First-principles data

With PET-OMat, we obtain for GdPt2Si (No. 62) (temperature: 1200) a mean CLTE, 300 K to 1200 K (MD, universal potential) of 15.1 ppm/K and a largest minus smallest linear CTE along the crystallographic axes (300 to 1200 K, molecular dynamics with a foundation potential) of 11.4 ppm/K.
With PET-MAD, we obtain for LaPt3Be2 (No. 191) (temperature: 1200) a mean CLTE, 300 K to 1200 K (MD, universal potential) of 11.5 ppm/K and a largest minus smallest linear CTE along the crystallographic axes (300 to 1200 K, molecular dynamics with a foundation potential) of 3.3 ppm/K.
With PET-MAD, we obtain for CsTaWO6 (No. 46) (temperature: 1200) a mean CLTE, 300 K to 1200 K (MD, universal potential) of 6.3 ppm/K.
With PET-MAD, we obtain for AlVO4 (I-4) (temperature: 1200) a mean CLTE, 300 K to 1200 K (MD, universal potential) of -11.9 ppm/K and a largest minus smallest linear CTE along the crystallographic axes (300 to 1200 K, molecular dynamics with a foundation potential) of 0.9 ppm/K.
With PET-OMat, by classical dynamics, we obtain for Cu4NiO5 (Pmmn) (temperature: 1200) a mean CLTE, 300 K to 1200 K (MD, universal potential) of 12.2 ppm/K.
Calculations on Sc3Ti2Pt3 (No. 193) (temperature: 1200) with PET-OMat yield a mean CLTE, 300 K to 1200 K (MD, universal potential) of 13.5 ppm/K and a largest minus smallest linear CTE along the crystallographic axes (300 to 1200 K, molecular dynamics with a foundation potential) of 15.8 ppm/K.
With PET-OMat, by classical dynamics, we obtain for NbFe3Al6 (No. 25) (temperature: 1200) a mean CLTE, 300 K to 1200 K (MD, universal potential) of 14.4 ppm/K.
With PET-OMat, we obtain for CeIrSi (Pnma) (temperature: 1200) a mean CLTE, 300 K to 1200 K (MD, universal potential) of 13.5 ppm/K and a largest minus smallest linear CTE along the crystallographic axes (300 to 1200 K, molecular dynamics with a foundation potential) of 15.8 ppm/K.
Calculations on LaPt2Sn2 (P21/m) (temperature: 1200) with PET-MAD, by classical dynamics yield a mean CLTE, 300 K to 1200 K (MD, universal potential) of 12.3 ppm/K.
With PET-MAD, we obtain for LuPaRh2 (No. 14) (temperature: 1200) a mean CLTE, 300 K to 1200 K (MD, universal potential) of 11.6 ppm/K and a largest minus smallest linear CTE along the crystallographic axes (300 to 1200 K, molecular dynamics with a foundation potential) of 16.1 ppm/K.